Calculated properties

PBE predicts that CoCu2 (Fm-3m) has a mean atomic volume of 14.1 Å^3/atom.